DFT results

α-AlAsO₄ (011̄2)/monoclinic InNbO₄ (010) by r2SCAN+rVV10 -> interface dipole 1.19 eV
P-3m1 BaMg2Bi2(0001) on P-1 Mg2V2O7(001) by r2SCAN+rVV10 -> interface dipole -0.40 eV